{"compound": "interstitial vanadium inside the layer in free-standing monolayer 2H-WSe2", "method": "hybrid DFT (HSE06)", "remark": "the same atoms are lower as another defect; such sites, shapes and spins missed their lab check", "N_↑ − N_↓ (q = -1) [Bohr magnetons]": 0.0, "nearest-neighbor V–Se distance in charge state -1 [Å]": 2.43, "Bader charge of the V atom in charge state -1 [e]": 1.06}
{"compound": "an O dangling bond (backed by one Si) near the interface of SiO2 on Si0.75Ge0.25(001) strained to Si", "system": "5.4 Å into the amorphous SiO2 from interface 1", "method": "hybrid DFT (HSE06)", "remark": "one site in one model; a charge may be bound only by the small cell; has a partly filled orbital", "total spin magnetic moment (q = 0) [Bohr magnetons]": 1, "closest-neighbor bond length of the O atom, to Si, charge state 0 [Å]": 1.584, "Q(O) from IAO analysis, charge state 0 [e]": -0.80, "highest Hirshfeld atomic spin density, on O, q = 0 [Bohr magnetons]": 0.45}
{"compound": "one He atom on free-standing pristine monolayer 1H-WS2", "system": "at the transition state for passing through", "method": "r2SCAN+rVV10", "net spin moment [Bohr magnetons]": 0.00}
{"compound": "O vacancy in the vicinity of the a-InGaZnO4/a-HfO2 interface", "system": "at a depth of 5.2 Å in amorphous InGaZnO4 from interface 2, with 1 Ga and 2 In nearest neighbors", "method": "hybrid DFT (HSE06)", "remark": "one site in one model", "total spin magnetic moment (q = +2) [Bohr magnetons]": 0.00, "d_min(Ga-In) across the vacancy, q = +2 [Å]": 3.39}
{"compound": "an adatom of C on free-standing monolayer InSe", "method": "hybrid DFT (HSE06)", "remark": "the same atoms are lower as another defect; such sites, shapes and spins missed their lab check", "N_↑ − N_↓ (q = +2) [Bohr magnetons]": 0.0, "nearest-neighbor C–Se distance in charge state +2 [Å]": 1.91, "C height above the top atomic layer in charge state +2 [Å]": 0.71, "Bader charge of the C atom in charge state +2 [e]": -0.36, "N_↑ − N_↓ (q = +1) [Bohr magnetons]": 1, "nearest-neighbor C–Se distance in charge state +1 [Å]": 1.80}
{"compound": "an O vacancy near the interface of amorphous Al2O3 on amorphous InGaZn4O7", "system": "3.7 Å into the amorphous InGaZn4O7 from interface 1, at a site bonded to 1 In + 3 Zn", "method": "hybrid DFT (HSE06)", "remark": "one site in one model", "total spin magnetic moment (q = 0) [Bohr magnetons]": 0.00, "d_min(Zn-In) across the vacancy, q = 0 [Å]": 2.62}
{"compound": "one H2 molecule on free-standing pristine monolayer 1T-PtSe2", "system": "at its physisorption site", "method": "r2SCAN+rVV10", "net spin moment [Bohr magnetons]": 0.00}
{"compound": "Si on Ga's site with added H near the interface of amorphous Al2O3 on amorphous InGa3Zn2O8", "system": "2.0 Å into the amorphous InGa3Zn2O8 from interface 1", "method": "hybrid DFT (HSE06)", "remark": "one site in one model", "total spin magnetic moment (q = 0) [Bohr magnetons]": 0.00}
{"compound": "O vacancy with extra H and F, near the a-HfO2/a-InGaZn4O7 interface", "system": "0.2 Å into the a-HfO2 from interface 1", "method": "hybrid DFT (HSE06)", "remark": "one site in one model", "total spin magnetic moment (q = +2) [Bohr magnetons]": 0.00}
{"compound": "C vacancy with N in place of Si beside it near the interface of SiO2 on the polar faces of 4H-SiC", "system": "interface 1 (SiO2 on the silicon face, (0001), of 4H-SiC), 3.8 Å into the 4H-SiC", "method": "hybrid DFT (HSE06)", "remark": "one site in one model; the defect moves or rebonds away from this site", "total spin magnetic moment (q = -3) [Bohr magnetons]": 0.00}
{"compound": "Si substituting for Hf in free-standing monolayer 1T-HfS2", "method": "hybrid DFT (HSE06)", "remark": "such sites, shapes and spins missed their lab check", "N_↑ − N_↓ (q = 0) [Bohr magnetons]": 0.0, "nearest-neighbor Si–S distance in charge state 0 [Å]": 2.34, "Bader charge of the Si atom in charge state 0 [e]": 2.48, "N_↑ − N_↓ (q = -1) [Bohr magnetons]": 1, "nearest-neighbor Si–S distance in charge state -1 [Å]": 2.37, "Bader charge of the Si atom in charge state -1 [e]": 2.16}
{"compound": "interstitial H near the strained-Si0.5Ge0.5/Si(001) interface (pseudomorphic)", "system": "depth 1.4 Å in Si0.5Ge0.5 from interface 1, 1 Ge + 1 Si neighbours for q = +1, 1 Si for q = -1", "method": "hybrid DFT (HSE06)", "remark": "one site in one model", "total spin magnetic moment (q = 0) [Bohr magnetons]": 1, "closest-neighbor bond length of the H atom, to Si, charge state 0 [Å]": 1.577, "Q(H) from IAO analysis, charge state 0 [e]": -0.10, "highest Hirshfeld atomic spin density, on Ge, q = 0 [Bohr magnetons]": 0.18}
{"compound": "H adatom on freestanding monolayer 1T-HfSe2", "method": "hybrid DFT (HSE06)", "remark": "a carrier spreads over the cell; such sites, shapes and spins missed their lab check", "N_↑ − N_↓ (q = 0) [Bohr magnetons]": 1, "nearest-neighbor H–Se distance in charge state 0 [Å]": 1.46, "H height above the top atomic layer in charge state 0 [Å]": 1.33, "Bader charge of the H atom in charge state 0 [e]": -0.01}
{"compound": "Sn on In's site with added H near the interface of amorphous HfO2 on amorphous In2O3", "system": "3.0 Å into the amorphous In2O3 from interface 1", "method": "hybrid DFT (HSE06)", "remark": "one site in one model", "total spin magnetic moment (q = +4) [Bohr magnetons]": 0.00}
{"compound": "Se vacancy filled by SH in a freestanding 2H-MoSe2 monolayer", "method": "hybrid DFT (HSE06)", "remark": "such sites, shapes and spins missed their lab check", "N_↑ − N_↓ (q = +1) [Bohr magnetons]": 0.0, "N_↑ − N_↓ (q = 0) [Bohr magnetons]": 1}
{"compound": "O vacancy in the vicinity of the a-Al2O3/a-ZrO2 interface", "system": "at a depth of 0.6 Å in amorphous ZrO2 from interface 2, with 1 Al and 3 Zr nearest neighbors", "method": "hybrid DFT (HSE06)", "remark": "one site in one model", "total spin magnetic moment (q = 0) [Bohr magnetons]": 0.00, "d_min(Al-Zr) across the vacancy, q = 0 [Å]": 3.06}